optB86b-vdW gives the (110) surface of MgLaAgIn in F-43m (12.9 Å film) an electron work function of 3.63 eV.
r2SCAN+D3(BJ) predicts that a sheet of InSbTe3 in P2/m (2 layers) (remark: doubtful: the k-mesh, or the interpolation on it, may be too coarse) has an electronic density of states near the Fermi level (within about 0.2 eV) of 0.348 states/eV per atom.
rev-vdW-DF2 predicts that a 2D slab of rhombohedral bismuth telluride in R-3m (1L nanosheet) has an E_vac − E_VBM of 5.59 eV. In the lab, Bi2Te3 (R-3m) shows an ionisation energy of 5.3 eV (photoemission threshold).
DFT-HSE06 predicts that monoclinic K2PbSe4Sn2 in C2/m has an E_f of -0.76 eV/atom.